{"formula": "Ge(110)–ScB₁₂ interface", "xc": "r²SCAN", "interface energy [J/m²]": 1.16}
{"formula": "InP(110)–Pb interface", "xc": "r²SCAN", "interface energy [J/m²]": 0.63}